## indium nitride in P6$_3$mc, wurtzite, uniaxial tension along [0001], all other stress components relaxed
DFT-r2SCAN results
elastic strain energy per atom under a tensile strain of 1%: 0.9 meV per atom
elastic strain energy per atom under a tensile strain of 2.5%: 5.5 meV per atom
elastic strain energy per atom under a tensile strain of 5%: 22.5 meV per atom
elastic strain energy per atom under a tensile strain of 7.5%: 50.9 meV per atom
elastic strain energy per atom under a tensile strain of 10%: 90.1 meV per atom
elastic strain energy per atom under a tensile strain of 12.5%: 138.5 meV per atom

## amorphous In-Ga-O with In:Ga = 2:1, O atom (bonded to 3 In and 1 Ga; 2.67 Å from the defect) at an O vacancy holding one H (charge +1; as H on metal; the missing O was bonded to 4 In; nearest metals In at 2.2 Å, In at 2.2 Å, In at 2.4 Å, In at 2.6 Å and In at 3.6 Å)
HSE06 on r2SCAN geometries results
remark: such values missed their lab check; a learned potential made the glass
¹⁷O quadrupolar coupling constant C_Q: 3.04 MHz

## gaseous Sn(NMe2)4, name: tetrakis(dimethylamido)tin (TDMASn)
binary-encounter-Bethe (BEB) theory on G0W0 levels//ωB97X-D3(BJ) results
remark: not checked against measurements
electron energy at the ionization cross section maximum: 72 eV

## the reaction CH3CH2I* → CH2CH2I* + H* on Mo(110) precovered with 5.3 I per nm², 1.12 nm² cell
harmonic transition-state theory on optB88-vdW//rev-vdW-DF2 results
remark: the same calculation in rev-vdW-DF2 missed its lab check on clean surfaces' barriers; the layer rearranges into a higher form than its reference, and a lower one may exist; the barrier may be too high, as the path starts above the reactants' lowest state; the saddle is mainly another motion than the bond's breaking; further bonds break past the saddle
log10 of the reverse rate constant in s⁻¹ at 300 °C, per site at unit coverages: 12.7

## indium phosphide in F$\bar{4}$3m, periodically ordered alloy containing 1 C_P per 8 P lattice sites, neutral In$_8$P$_7$C supercell, space group F$\bar{4}$3m, (111)[11$\bar{2}$] shear, all other stress components relaxed
RPBE results
true shear stress at a shear strain of 37.6%: 4.06 GPa
true shear stress at a shear strain of 38.5%: 3.26 GPa

## TaN(100) (cubic, clean, distorted), surface Ta atom (bonded to 5 N, and to N of the adsorbate; 0.4 Å below the adsorbate-free surface's top heavy atom; one of 2 alike) beside intact adsorbed W(NtBu)2(NMe2)2, adsorption density 0.65 nm⁻²
r2SCAN on r2SCAN+rVV10 geometries results
remark: the thin slab distorts; the surface is metastable, as it has a lower form; at best metastable, as a reacted form is lower; a bond of the surface opens
ground-state QTAIM charge of Ta: 1.71 e
atoms-in-molecules (AIM) charge on Ta with the core vacancy present and its charge counted: 1.19 e

## trimethylsilylated amorphous SiO$_2$ (2.1 OSi(CH3)3 nm⁻², 2.1 OH nm⁻²), etch step (*O)3Si(OH) + HF(g) + HF(g) → (*O)3SiF + HF(g) + H2O(g) (HF replacing OH, with a second HF as the proton's relay), at the Si atom initially coordinated to four O atoms at 1.60, 1.61, 1.62 and 1.65 Å, breaking the 1.62 Å bond, 1.45 nm² supercell
HSE06-D3(BJ)//r2SCAN+rVV10 with a ωB97M-V cluster correction results
remark: r2SCAN+rVV10 missed its lab check on barriers; one patch of a glass that a learned potential made; one site of one small amorphous model
activation barrier relative to the adsorbed reactants: 0.93 eV
saddle-point energy relative to the separated-reactant asymptote: -0.05 eV
activation energy of the reverse reaction starting from the adsorbed products: 0.85 eV
largest forward energy span between any two states of the reaction profile, including desorption: 0.93 eV

## aminated m-HfO$_2$(001) (3.8 μ-NH$_2$ nm⁻², 3.8 μ-OH nm⁻²), F atom (bonded to B) of intact adsorbed BF3, adsorption density 0.95 nm⁻²
PBEsol ΔSCF on r2SCAN+rVV10 geometries results
remark: its lab check passed, but had no case like this; the surface is metastable, as it has a lower form
F 1s binding energy (referenced to the vacuum level of the adsorbate-free surface, calibrated to one measured line): 690.46 eV

## gaseous NiCp(allyl), name: (allyl)(cyclopentadienyl)nickel
G0W0@ωB97X-D3(BJ)//ωB97X-D3(BJ) results
remark: not checked against measurements
binding energy of the occupied level numbered 1 from the HOMO, degenerate sets counted once: 7.0 eV
binding energy of the occupied level numbered 2 from the HOMO, degenerate sets counted once: 7.9 eV
binding energy of the occupied level numbered 3 from the HOMO, degenerate sets counted once: 8.2 eV
binding energy of the occupied level numbered 4 from the HOMO, degenerate sets counted once: 8.5 eV
binding energy of the occupied level numbered 5 from the HOMO, degenerate sets counted once: 9.2 eV
binding energy of the occupied level numbered 6 from the HOMO, degenerate sets counted once: 9.6 eV

## In-Ga-Zn oxide (amorphous, 1:3:2 metal atomic ratio), O atom (bonded to 2 Ga and 1 Zn; 2.98 Å from the defect) at an O vacancy with one H 3.6 Å away (charge -1; as H on metal; the missing O was bonded to 1 Ga and 3 Zn; the metals nearest to the vacant site are Zn at 1.2 Å, Ga at 1.6 Å, Zn at 2.4 Å, Ga at 3.0 Å and Ga at 3.5 Å)
HSE06 on r2SCAN geometries results
remark: such values missed their lab check; a learned potential made the glass; metals trap two of the electrons, and in HSE06 such forms are almost never as stable as charge +1
¹⁷O quadrupolar coupling constant C_Q: 4.10 MHz

## amorphous In-Ga-Zn oxide (In:Ga:Zn = 1:1:2), O atom (neighbours Zn at 1.86 Å (which has 4 O), Zn at 1.99 Å (4 O), Zn at 2.01 Å (4 O), Zn at 2.18 Å (5 O)), defect-free, quenched sample 6, 1 eV broadening, energy scale calibrated to ZnO's measured peak
LAK with a full core hole on r2SCAN geometries results
remark: not checked against measurements; a learned potential made the glass
cross section at the 1st of 3 maxima in the O K-edge NEXAFS spectrum: 1.04 Mb
cross section at the 2nd of 3 maxima in the O K-edge NEXAFS: 0.57 Mb
σ$_{abs}$ at the 3rd of 3 O K-edge peaks: 0.48 Mb

## C on O's site with added H near the interface of amorphous Al2O3 on amorphous InGaZn4O7, 1.9 Å into the amorphous InGaZn4O7 from interface 1
DFT-HSE06 results
remark: one site in one model; the passivant doesn't stay bonded at the defect
total spin moment in charge state +7: 0.00 Bohr magnetons

## a C vacancy with added 3 H near the interface of SiO2 on the polar faces of 4H-SiC, 3.8 Å into the 4H-SiC from interface 1, the Si face, (0001), of 4H-SiC against SiO2
DFT-r2SCAN results
remark: one site in one model; not checked against measurements
binding energy (positive if bound) relative to 3 separate atoms of interstitial H 7.0 Å into the 4H-SiC (Fermi level at the VBM of 4H-SiC): 2.76 eV
binding energy (positive if bound) relative to 3 separate atoms of interstitial H 7.0 Å into the 4H-SiC (Fermi level at mid-gap of 4H-SiC): 7.64 eV
binding energy (positive if bound) relative to 3 separate atoms of interstitial H 7.0 Å into the 4H-SiC (Fermi level at the CBM of 4H-SiC): 3.58 eV

## HfSiO4 in I41/amd, Y on Hf's site next to a vacancy of O, charge 0, spin 1/2, about Cs symmetry, nucleus: O with 1 Si at 1.62 Å and 2 Hf at 2.22 to 2.24 Å, 1.62 Å from the atom with the most spin
DFT-HSE06 results
remark: this charge is never the stable one
smallest-magnitude principal value of the ¹⁷O hyperfine tensor: -42.4 MHz
principal component of A(¹⁷O) with the second-largest magnitude: -43.8 MHz
¹⁷O principal hyperfine coupling constant (largest in magnitude): -85.4 MHz
core spin-polarisation contribution to A$_{iso}$(¹⁷O): 10.3 MHz

## Ge(111) with a monolayer of H (one on each outermost Ge atom), etch step (*Ge)GeCl3 + HF(g) + H2O(g) → *GeH + GeCl3F(g) + H2O(g) (HF breaking the last Ge-Ge back bond, with H2O as the proton's relay), 1.25 nm² surface cell
r2SCAN+rVV10 results
remark: its k-points omit Γ, so the gap may be too wide
calculated initial thin-slab band gap including surface states: 1.49 eV
calculated E$_{gap}$ (thin slab, incl. surface states, TS): 0.77 eV
calculated HOMO–LUMO gap of the thin slab after the step (including surface states, any gaseous product removed): 1.49 eV

## amorphous HfO2 between TaN(001) electrodes with 4.8 more O per nm², O atom (bonded to 1 Al at 1.78 Å and 2 Hf at 2.03 to 2.15 Å; bonded to the added Al; 1.7 Å into the amorphous HfO2 from the electrode's outer plane) at Al on Ta's site (in the electrode's outer plane) in a stack
LAK ΔSCF on r2SCAN geometries results
remark: atoms' shifts narrowly missed their lab check; one small model of the interface; the stack has a lower, rebuilt form
O 1s core-level shift relative to the same atom in the defect-free structure: 0.09 eV

## C-type dysprosium oxide, Au$_{\mathrm{i}}$
DD-RSH-CAM results
remark: a lower state may be missing; spin-orbit coupling matters here, and is left out; the carriers may be the host's own; less sure for a partly filled d or f shell; a charge may not be stable; the host's gap may be too wide; this method missed its lab check
transition level (4+/3+) above E$_v$: 0.88 eV
transition level (4+/3+) below E$_c$: 5.84 eV
triple donor level (3+/2+) above E$_v$: 1.99 eV
triple donor level (3+/2+) below E$_c$: 4.74 eV
double donor level (2+/+) above E$_v$: 2.07 eV
double donor level (2+/+) below E$_c$: 4.66 eV

## bare bixbyite In2O3(111), Hf atom (in Cl3Hf; bonded to 3 Cl, and to 3 O of the surface) of reacted HfCl4 (split into Cl3Hf (on In and O) and Cl (on In)), coverage 0.56 per nm²
PBEsol ΔSCF on r2SCAN+rVV10 geometries results
remark: not checked against measurements; other products may be lower; less sure for a transition metal in a compound
Hf 4f7/2 chemical shift referenced to the hafnium atom bonded to 4 Cl in the free HfCl$_4$ molecule: -2.11 eV

## F-43m SiGe host with cadmium incorporated at 3.12% of the germanium lattice positions (7.3×10²⁰ cm⁻³), ordered alloy, periodically repeated neutral dopants, lattice constants fixed at the undoped r2SCAN values, no SOC
HSE06 on r2SCAN geometries results
remark: not checked against measurements; its carriers are neither clearly free nor bound
L-valley energy relative to the conduction band minimum in the undoped host: 0.427 eV
doping shift ΔE$_L$ − ΔE$_c$ of the CB valley at L relative to the band edge: 0.016 eV

## diamond cubic silicon in Fd$\bar{3}$m, Zn$_{\mathrm{Si}}$-Na$_{\mathrm{i}}$ complex, charge 0, spin 1/2, about Cs symmetry, nucleus: Na with 1 Zn at 2.50 Å and 9 Si at 2.54 to 2.83 Å, part of the defect, 2.77 Å from the atom with the most spin
r2SCAN on HSE06 geometries results
remark: probably depends on the cell's size; the isotropic part lacks core polarization
²³Na isotropic hyperfine coupling constant: -1.73 MHz
anisotropic ²³Na hyperfine constant b (A∥ = a + 2b): 1.70 MHz

## rhodium silicide in Pnma, diffusion of interstitial carbon, at the top of the highest barrier on the 3D diffusion pathway, 2 Si and 2 Rh neighboring C
DFT-r2SCAN results
shortest C-Si interatomic distance: 1.77 Å
shortest C-Rh interatomic distance: 2.12 Å
d(C–nearest ideal Si site): 1.33 Å
C jump distance: 1.70 Å

## a-Si:H supercell of composition H$_{12}$Si$_{108}$ (hydrogen atomic fraction 10%), reaction Si-H + NH3 → Si-NH2 + H2 of one molecule with one Si-H bond, attack on Si at one representative 1.5 Å bond, its nearest-neighbour distances being 1.50 Å to H and 2.35, 2.36 and 2.36 Å to Si, with the outgoing H attached to 1 Si
rev-vdW-DF2 on r2SCAN+rVV10 geometries results
remark: not checked against measurements; a learned potential made the glass; some cells of the glass have a lower form
reactant complex energy with respect to the isolated molecule and the empty glass: 1.17 eV

## AlI$_3$* → AlI$_2$* + I* on Al/Ni-terminated NiAl(110) with 3.7 (Cp) per nm² already adsorbed, surface cell area 1.64 nm²
rev-vdW-DF2 results
remark: this method missed its lab check on clean surfaces' barriers; the barrier may be too high, as the path starts above the reactants' lowest state; the saddle has no imaginary mode on a rigid slab; any barrier to entering the layer is left out
energy of the activated complex relative to the reactant in the gas phase: 0.11 eV

## SiHCl$_3$* → SiCl$_3$* + H* on Si-terminated C54-TiSi$_2$(111) with 8.8 Br/nm² preadsorbed, surface cell area 1.36 nm²
harmonic transition-state theory on rev-vdW-DF2 results
remark: this method missed its lab check on clean surfaces' barriers; the surface itself rearranges; the layer has a lower arrangement that the search missed; the search may have missed a lower arrangement of the layer; may include a further rebuilding of the surface; the layer is metastable; may be too fast, as any rise to the separated fragments isn't counted
log10(k$_f$/s⁻¹) at 200 °C: -3.1
log10(k$_f$/s⁻¹) at 300 °C: -0.2
log10(k$_f$/s⁻¹) at 400 °C: 1.8